originally bare (010) face of alpha-MoO3 after uptake of 5.4 HCl molecules per square nanometer, surface unit cell of 1.29 nm² / r²SCAN+rVV10 (remark: a rebuilt layer, which a real surface needn't reach; from a provisional projection; the slab may be too thin) / mean ICOHP of the intact back bonds to Mo before the modification (surface O bonded to 1 H of the added atoms): -5.21 eV / mean ICOHP of the intact back bonds to Mo after the modification (surface O bonded to 1 H of the added atoms): -5.00 eV